- TaNb3S10 (P1): PET-OMAD-S (machine-learned potential) Hill shear modulus 27.07 GPa, Young's modulus (Voigt–Reuss–Hill average) 65.70 GPa, ω_max(Γ) of the simulation cell 435.7 cm^-1, alloy formation enthalpy from the C2/c parent compounds Ta2S5 and Nb2S5 -0.487 meV/atom, Voigt-Reuss-Hill Poisson ratio ν_VRH 0.213, v_L (polycrystal) 4.043 km s⁻¹
- Nb2Mo3 (R-3m): DFT (PBEsol) frequency of the lowest Γ-point optical mode (negative values denote imaginary frequencies) 199.3 cm^-1
- Cd3SSe2 (P31m), N at the Se position (N_{Se}) (site 2 of 2), dopant: N, 25%: GAM calculated max. energy gap near E_F 0.549 eV, calculated gap between the highest occupied and lowest unoccupied levels 0.000 eV
- Sn2S3Se (C2/m), nanosheet, 1L: rev-vdW-DF2 IP 6.44 eV
- Ni5B3 (Fmmm), Pt at the Ni position (Pt_{Ni}) (4-fold site), 1 in every 20 substituted: HSE06 hybrid DFT substitution energy 0.90 eV
- KLaSiS4 (P21), neutral K antisite on the La site (K_{La}), supercell size: 28 atoms: DD-r²SCANH (remark: doubtful: the moment doesn't fit the electron count, so bands are partly filled on this k-mesh) calculated max. energy gap near E_F 3.676 eV, calculated gap between the highest occupied and lowest unoccupied levels 0.000 eV, total spin magnetic moment of the cell 1 μB, largest single-site spin moment (m_max) 0.288 μB
- rock-salt ScS (Fm-3m), Ta substituting for Sc, 1 in 16: r2SCAN meta-GGA near-Fermi-level density of states (DOS, window half-width ≈ 0.4 eV) 0.556 states/eV per atom
- LaIrZn (P-62m): optB88-vdW (remark: doubtful: it includes the strain energy of another functional's geometry) ΔH_f -0.71 eV atom⁻¹
- ZrNi5B2 (100) surface (Immm), 5.1 Å thick layer: HSE06 hybrid DFT near-Fermi-level density of states (DOS, window half-width ≈ 0.2 eV) 0.370 states/eV per atom
- Ba2CuAu4Sb3 (P-4m2): MACE-MPA-0 (machine-learned potential) V/N 25.9 Å3/atom
- SrNi2F6 (11-20) surface (P-31m), 5.2 Å thick layer: r²SCAN+rVV10 (remark: doubtful: it includes the strain energy of another functional's geometry) surface formation energy 0.75 J/m2
- CsRbIn2As2O (Cm): r2SCAN meta-GGA ΔH_f -0.93 eV atom⁻¹
- Fr2TlRhF6 (110) surface (Fm-3m), 9.8 Å thick layer: TM IP 4.59 eV
- Zr2N (10-10) surface (P-3m1), 5.6 Å thick layer: r2SCAN meta-GGA electron work function 3.17 eV
- PtCo3Al4 (Im-3m): rVV10 V/N 12.7 Å3/atom
- SrMgGa4 (11-20) surface (P-6m2), 6.6 Å thick layer: PET-OMat-S (machine-learned potential) surface formation energy 0.53 J/m2
- MgScRhZn (F-43m): HSE06 hybrid DFT calculated E_gap 0.00 eV
- GeBiGaTe4 (C2/m), nanosheet, 1L: r²SCAN+rVV10 near-Fermi-level density of states (DOS, window half-width ≈ 0.2 eV) 0.304 states/eV per atom
- Mg2ScPd2 (0001) surface (P-3m1), 11.0 Å thick layer: DFT (PBEsol) surface formation energy 0.83 J/m2
- CsC (010) surface (Pnma), 9.8 Å thick layer: DFT-LDA (remark: doubtful: it includes the strain energy of another functional's geometry) surface formation energy 0.30 J/m2
- KCrO2 (C2/m), Sn at the Cr position (Sn_{Cr}), 1 in every 8 substituted: TASK (remark: doubtful: the run may have ended in a false, metastable or unconverged electronic or spin state) total spin magnetic moment of the cell 2.098 μB
- Mg2Rh6C (Fm-3m): PET-OMat-S (machine-learned potential) Hill shear modulus 98.52 GPa, Young's modulus (Voigt–Reuss–Hill average) 252.0 GPa, elastic stiffness constant C11 322.4 GPa, elastic stiffness constant C12 123.5 GPa, elastic stiffness constant C44 97.92 GPa, Voigt-Reuss-Hill Poisson ratio ν_VRH 0.279
- Mg4Pt2InAl (P-6m2), Cd at the In position (Cd_{In}), 1 in every 4 substituted: DFT (PBEsol) near-Fermi-level density of states (DOS, window half-width ≈ 0.4 eV) 0.329 states/eV per atom
- ScV4Ru5 (110) surface (P4/mmm), 4.2 Å thick layer: HSE06 hybrid DFT calculated E_gap 0.00 eV